First-principles data

At the DFT (r2SCAN) level, the calcium cadmium hydride Ca2CdH6 in I4/mmm shows a mean atomic volume of 11 Å3/atom. At the PBE0@PBE level, ordered Hg0.25Zn0.75S in Pm shows a calculated smallest direct gap of 2.978 eV. At the DFT (PBEsol) level, ordered Ge1.5Si1.5N4 in Pm ((100) in-plane biaxial strain of +1.5%) shows an average electron effective mass of 0.36 m_0. At the DFT (PBE) level, the titanium silicide TiSi in Cmmm ((010)-plane biaxial strain: +1%, cell clamped out of plane) (remark: without LO-TO splitting) shows a highest optical phonon frequency at Γ of 336 1/cm.